DFT-LDA run on hexagonal rubidium graphite (space group P6/mmm) finished: softest optical mode frequency at q = 0 (negative if unstable) = 63.21 cm^-1
PET-OMat-S (machine-learned potential) run on monoclinic Pb₅Se₄Te (space group C2/m) finished: softest optical mode frequency at q = 0 (negative if unstable) = 19.05 cm^-1
PET-OMAD-S+D3(BJ) (machine-learned potential) run on monoclinic Mo₃Se₅Te (space group Cm) finished: softest optical mode frequency at q = 0 (negative if unstable) = 85.92 cm^-1
PET-OMAD-S+D3(BJ) (machine-learned potential) run on Lu2Sc3N5 (space group Immm) finished: softest optical mode frequency at q = 0 (negative if unstable) = 113.3 cm^-1
PET-OMat-S (machine-learned potential) run on Ni2SiGe (space group Pmc21) finished: softest optical mode frequency at q = 0 (negative if unstable) = 122.1 cm^-1
SevenNet-l3i5+D3(BJ) (machine-learned potential) run on monoclinic In₆TeSSe₄ (space group Cm) finished: softest optical mode frequency at q = 0 (negative if unstable) = 31.30 cm^-1
PET-OMAD-S+D3(BJ) (machine-learned potential) run on In4AlP3As2 (space group R3m) finished: softest optical mode frequency at q = 0 (negative if unstable) = 32.74 cm^-1
DFT-LDA run on tetragonal Sc₂S₂Se (space group I4̄m2) finished: softest optical mode frequency at q = 0 (negative if unstable) = 31.55 cm^-1
DFT (PBE) run on orthorhombic AgCuAl₂ intermetallic (space group Imm2) finished: softest optical mode frequency at q = 0 (negative if unstable) = 88.87 cm^-1
DFT (PBEsol) run on orthorhombic AgInBi intermetallic (space group Imm2) finished: softest optical mode frequency at q = 0 (negative if unstable) = 33.96 cm^-1
PET-OMAD-S+D3(BJ) (machine-learned potential) run on BiSbSTe2 (space group R3m) finished: softest optical mode frequency at q = 0 (negative if unstable) = 47.71 cm^-1
PET-OMat-S (machine-learned potential) run on rhombohedral InGaNSb (space group R3m) finished: softest optical mode frequency at q = 0 (negative if unstable) = 56.72 cm^-1
PET-MAD-S 1.6+D3(BJ) (machine-learned potential) run on monoclinic Zn₄S₂SeTe (space group Cm) finished: softest optical mode frequency at q = 0 (negative if unstable) = 55.60 cm^-1
DFT (PBEsol) run on monoclinic LiAgSe (lithium silver selenide) (space group P2₁) finished: softest optical mode frequency at q = 0 (negative if unstable) = 28.36 cm^-1
MACE-MPA-0+D3(BJ) (machine-learned potential) run on orthorhombic Sn₃ZnO₄ (tin zinc oxide) (space group Pmm2) finished: softest optical mode frequency at q = 0 (negative if unstable) = 61.91 cm^-1
DFT (PBEsol) run on Ga5P2As3 (space group Cm) finished: softest optical mode frequency at q = 0 (negative if unstable) = 70.00 cm^-1
DFT (PBE) run on monoclinic Bi₄PO₄Cl (space group C2/m) finished: softest optical mode frequency at q = 0 (negative if unstable) = -30.17 cm^-1
PET-OMat-S (machine-learned potential) run on monoclinic CoCu intermetallic (space group C2/m) finished: softest optical mode frequency at q = 0 (negative if unstable) = 112.4 cm^-1
PET-OMAD-S (machine-learned potential) run on rhombohedral In₃Ga₂P₂As₃ (space group R3m) finished: softest optical mode frequency at q = 0 (negative if unstable) = 33.59 cm^-1
DFT (PBE) run on tetragonal PVO₄ (space group I4̄) (remark: doubtful) finished: softest optical mode frequency at q = 0 (negative if unstable) = 118.4 cm^-1
PET-OMat-S (machine-learned potential) run on monoclinic RbKRe₄As₄ (rubidium potassium rhenium arsenide) (space group C2/m) (remark: doubtful: it relaxed to a cell whose proportions differ from the given one's by over 8%) finished: softest optical mode frequency at q = 0 (negative if unstable) = 49.30 cm^-1
SevenNet-0 (machine-learned potential) run on orthorhombic Sc₂In₂AlN₅ (scandium indium aluminum nitride) (space group Imm2) finished: softest optical mode frequency at q = 0 (negative if unstable) = -213.6 cm^-1
PET-OMat-S (machine-learned potential) run on orthorhombic Sc₃InAlN₅ (scandium indium aluminum nitride) (space group Imm2) finished: softest optical mode frequency at q = 0 (negative if unstable) = -119.4 cm^-1
MACE-MPA-0 (machine-learned potential) run on TiMoCo (space group Ima2) finished: softest optical mode frequency at q = 0 (negative if unstable) = 91.23 cm^-1
MACE-MPA-0 (machine-learned potential) run on trigonal MnZnTe₂ (manganese zinc telluride) (space group P3̄m1) finished: softest optical mode frequency at q = 0 (negative if unstable) = 49.38 cm^-1